Computed values

Task: estimate the r2SCAN+rVV10 result for PbGeO3 (space group R-3).
Answer: formation energy -1.69 eV per atom

Q: What does DFT-r2SCAN give for Hf<sub>3</sub>CN (space group R-3)?
A: The formation energy is -1.16 eV per atom.

Q: What does HSEsol give for LiZnAlAs2 (space group P-4m2)?
A: The formation energy is -0.58 eV per atom.

When LiBO2 (P21/c) is measured, the formation enthalpy is -243.4 kcal/mol (298 K, solution calorimetry).
Q: What does DFT-r2SCAN give for γ-LiBO<sub>2</sub>?
A: The formation energy is -2.56 eV per atom.

Task: estimate the DFT-r2SCAN result for In<sub>10</sub>Au<sub>7</sub>Cs<sub>3</sub> (space group P-3m1).
Answer: formation energy -0.30 eV per atom

Q: What does r2SCAN+U give for CrBa<sub>3</sub>O<sub>5</sub> (space group P4/ncc)?
A: The formation energy is -2.80 eV per atom.

Q: What does r2SCAN+rVV10 give for CuCd2GaTe4 (space group I-4)?
A: The formation energy is -0.41 eV per atom.

Task: estimate the DFT-r2SCAN result for Cs2MnFe3As4 (space group C222).
Answer: formation energy -0.46 eV per atom

Q: What does r2SCANh give for ordered Mg<sub>0.5</sub>Zn<sub>0.5</sub>In<sub>2</sub>GeN<sub>4</sub> (space group Pc)?
A: The formation energy is -0.31 eV per atom.

Task: estimate the DFT-r2SCAN result for ThYB<sub>5</sub> (space group C2/c).
Answer: formation energy -0.59 eV per atom

Task: estimate the r2SCAN+rVV10 result for Mo<sub>2</sub>C<sub>8</sub>O<sub>2</sub>NCl<sub>2</sub>F<sub>2</sub> (space group Amm2).
Answer: formation energy -0.86 eV per atom

Q: What does DFT-PBEsol give for Heusler SnPd<sub>2</sub>Sc?
A: The formation energy is -0.91 eV per atom.